DFT results

GGA-PBEsol run on Rb₂TeCl₆ (I4/m) finished: bulk modulus = 11 GPa
HSE run on Ag₂PbGeCl₆ (R3) finished: calculated smallest direct gap = 4.402 eV